Calculated properties

a shorted capacitor of wurtzite AlN (0001) between NiAl(110) electrodes (8 cation planes thick, CsCl-type NiAl strained to fit the film, abrupt single-domain model, polarized from bottom to top, with one N moved from the film's outermost layer into the electrode at the bottom interface, one per 42 Å², neutral cell, planes counted from the interface that the polarization points away from) was studied in r²SCAN+rVV10 (remark: not checked against measurements; the electrode is strained by up to 6.0%; an electrode reconstructed), where its mean cation Bader charge in cation plane 1 equals 2.07 e, its mean cation Bader charge in cation plane 2 equals 2.40 e, its mean cation Bader charge in cation plane 3 equals 2.40 e, its mean cation Bader charge in cation plane 4 equals 2.40 e, its mean cation Bader charge in cation plane 5 equals 2.40 e and its mean cation Bader charge in cation plane 6 equals 2.40 e.
Within r²SCAN+rVV10, a shorted SrRuO3(001)/PbTiO3(001)/SrRuO3(001) MFM stack (tetragonal P4mm ferroelectric, RuO2 electrode termination) (17 cation planes thick, ending in PbO, cubic perovskite SrRuO3 strained to fit the film, abrupt single-domain model, with Ca in place of all the outermost cations at its top interface, polarized away from the top interface, planes counted from the interface that the polarization points away from) (remark: not checked against measurements) is found to have a mean cation Bader charge in cation plane 1 of 1.62 e, a mean cation Bader charge in cation plane 2 of 2.31 e, a mean cation Bader charge in cation plane 3 of 1.43 e, a mean cation Bader charge in cation plane 4 of 2.31 e, a mean cation Bader charge in cation plane 5 of 1.44 e and a mean cation Bader charge in cation plane 6 of 2.31 e.
a ferroelectric o-phase (Pca21) ZrO2 (001) layer between two grounded Pt (110) contacts (8 cation planes thick, fcc Pt strained to fit the film, abrupt single-domain model, polarization counted from cubic fluorite, polarized from bottom to top, with one O moved from the film's outermost layer into the electrode at the bottom interface, one per 80 Å², neutral cell, planes counted from the interface that the polarization points away from) was studied in r²SCAN+rVV10 (remark: not checked against measurements; the electrode is strained by up to 5.3%; an electrode reconstructed; the defect may be spread over several sites), where its mean cation Bader charge in cation plane 1 equals 2.59 e, its mean cation Bader charge in cation plane 2 equals 2.68 e, its mean cation Bader charge in cation plane 3 equals 2.68 e, its mean cation Bader charge in cation plane 4 equals 2.68 e, its mean cation Bader charge in cation plane 5 equals 2.68 e and its mean cation Bader charge in cation plane 6 equals 2.68 e.
a short-circuited TiC(111)/Ga0.67Sc0.33N(0001)/TiC(111) capacitor with a wurtzite film and C-terminated electrodes (8 cation planes thick, ordered alloy with zigzag chains of the rarer cation, rock-salt TiC strained to fit the film, single domain, planes counted from the interface that the polarization points away from) was studied in r²SCAN+rVV10 (remark: not checked against measurements; the electrode is strained by up to 6.3%; an electrode reconstructed; an interface reacted), where its mean cation Bader charge in cation plane 1 equals 1.61 e, its mean cation Bader charge in cation plane 2 equals 1.69 e, its mean cation Bader charge in cation plane 3 equals 1.69 e, its mean cation Bader charge in cation plane 4 equals 1.69 e, its mean cation Bader charge in cation plane 5 equals 1.70 e and its mean cation Bader charge in cation plane 6 equals 1.70 e.
Within r²SCAN+rVV10, a shorted capacitor of polar (Pca21) HfO2 (001) between Co-ended CoSi2(001) electrodes (8 cation planes thick, fluorite-type CoSi2 strained to fit the film, abrupt single-domain model, polarization counted from cubic fluorite, polarized from bottom to top, with one O moved from the film's outermost layer into the electrode at the bottom interface, one per 52 Å², neutral cell, planes counted from the interface that the polarization points away from) (remark: not checked against measurements; the electrode is strained by up to 5.6%) is found to have a mean cation Bader charge in cation plane 1 of 2.51 e, a mean cation Bader charge in cation plane 2 of 2.65 e, a mean cation Bader charge in cation plane 3 of 2.66 e, a mean cation Bader charge in cation plane 4 of 2.66 e, a mean cation Bader charge in cation plane 5 of 2.66 e and a mean cation Bader charge in cation plane 6 of 2.66 e.
Within r²SCAN+rVV10, a ferroelectric o-phase (Pca21) Hf0.5Zr0.5O2 (001) layer between two grounded Mo (110) contacts (8 cation planes thick, ordered alloy, bcc Mo strained to fit the film, abrupt single-domain model, polarization counted from cubic fluorite, with Ta in place of the metal of the electrode's first plane at its top interface, polarized toward the top interface, planes counted from the interface that the polarization points away from) (remark: not checked against measurements) is found to have a mean cation Bader charge in cation plane 1 of 2.44 e, a mean cation Bader charge in cation plane 2 of 2.67 e, a mean cation Bader charge in cation plane 3 of 2.67 e, a mean cation Bader charge in cation plane 4 of 2.67 e, a mean cation Bader charge in cation plane 5 of 2.67 e and a mean cation Bader charge in cation plane 6 of 2.67 e.
Within r²SCAN+rVV10, a ferroelectric o-phase (Pca21) HfO2 (111) layer between two grounded Ru (0001) contacts (6 cation planes thick, hcp Ru strained to fit the film, abrupt single-domain model, polarization counted from cubic fluorite, with 1/2 O removed and 1/2 N added for each outermost cation at its top interface, polarized toward the top interface, planes counted from the interface that the polarization points away from) (remark: not checked against measurements) is found to have a mean cation Bader charge in cation plane 1 of 2.57 e, a mean cation Bader charge in cation plane 2 of 2.66 e, a mean cation Bader charge in cation plane 3 of 2.66 e, a mean cation Bader charge in cation plane 4 of 2.66 e, a mean cation Bader charge in cation plane 5 of 2.66 e and a mean cation Bader charge in cation plane 6 of 2.46 e.
Within r²SCAN+rVV10, the Pt(001)/P4mm-BaTiO3(001)/Pt(001) junction in short circuit (17 cation planes thick, ending in TiO2, fcc Pt strained to fit the film, abrupt single-domain model, with Al in place of all the outermost cations at its top interface, polarized toward the top interface, planes counted from the interface that the polarization points away from) (remark: not checked against measurements) is found to have a mean cation Bader charge in cation plane 1 of 2.18 e, a mean cation Bader charge in cation plane 2 of 1.57 e, a mean cation Bader charge in cation plane 3 of 2.29 e, a mean cation Bader charge in cation plane 4 of 1.56 e, a mean cation Bader charge in cation plane 5 of 2.30 e and a mean cation Bader charge in cation plane 6 of 1.56 e.